Computed values

When the ligand transfer F* + AlCl(CH3)2 → CH3* + AlFCl(CH3), which hands CH3 to a top In atom (originally bonded to 6 F; already with 2 CH3 in place of as many F) on InF<sub>3</sub>(01-12) facet (1.17 nm² slab cell) is calculated with r2SCAN+rVV10 (remark: other bonds change too), the ΔZPE of activation from the adsorbed state is -0.04 eV, the zero-point energy correction to the transition-state energy, relative to the separated reactants is 0.01 eV and the zero-point correction to ΔE<sub>r</sub>, non-interacting reactants to non-interacting products is 0.02 eV.

We ran PBEsol ΔSCF on r2SCAN+rVV10 geometries on a surface Hf atom (bonded to 4 O and F, and to 2 F of the adsorbate; 3.3 Å below the adsorbate-free surface's top heavy atom) beside reacted NF3 (split into NO (with O from the slab, with no bond to the surface) and 3 × F (on Hf)) on amorphous HfO2 with 6.7 F per nm² (coverage 0.84 per nm²) (remark: its lab check passed, but had no case like this; one small patch, and a learned potential made the glass; the surface is metastable, as it has a lower form; its calibration, in a metal, may not carry over; other products may be lower; less sure for a transition metal in a compound) and found that its Hf 4f7/2 BE (vs. E<sub>vac</sub> of the adsorbate-free surface, one-point calibration to experiment) is 21.91 eV.

When a zinc–sulfur defect pair (ZnAl–SN) in wurtzite AlN (q = 0) is calculated with r²SCAN (remark: such values missed their lab check, which had only other elements), the Al 2p BE(defective) − BE(pristine), initial state only, 2-atom mean for the lower-valued of 2 kinds of site at 2.8 Å from the defect centre is 0.23 eV, the Al 2p BE shift vs. defect-free bulk in the initial-state approximation (single atom 2.8 Å from the defect centre, higher-valued of 2 environments at this distance) is 0.31 eV, the initial-state Al 2p BE shift vs. the perfect crystal (avg. of 2 atoms, 3.2 Å from defect center) is -0.18 eV, the initial-state Al 2p BE shift vs. the perfect crystal (avg. of 2 atoms, 3.6 Å from defect center) is -0.20 eV and the initial-state Al 2p BE shift vs. the perfect crystal (avg. of 2 atoms, 3.8 Å from defect center) is -0.28 eV.

We ran HSE06 on r2SCAN geometries on the recoil ejection of Cl from the surface of HCl-modified a-InGaZnO<sub>4</sub> (6.0 HCl per nm² added to the bare surface) (T = 0 K, cell area A = 1.16 nm², outward recoil ⊥ surface, Cl bound to 1 surface Zn, height −0.59 Å relative to the topmost atom) (remark: not checked against measurements; a learned potential made the glass) and found that its vertical dissociation energy for removing a neutral chlorine atom at fixed geometry is 4.75 eV.